When a surface Zn atom (bonded to 4 O; 1.3 Å below the adsorbate-free surface's top heavy atom; one of 3 alike) beside intact adsorbed Si2H6 on hydroxylated (0001) surface of wurtzite ZnO with 5.6 bridging OH groups per nm² (coverage 0.92 per nm²) is calculated with r²SCAN ΔSCF on r²SCAN+rVV10 geometries (remark: its lab check passed, but had no case like this; the slab has an unscreened polarization field; the slab's own field lowers the top's lines by roughly 0.2 eV against the substrate's; at best metastable, as a reacted form is lower; a bond of the surface opens), the Zn 2p3/2 relative binding energy (substrate line set to zero) is 0.60 eV and the initial-state term of ΔEB(Zn 2p3/2) relative to the substrate line is 0.37 eV.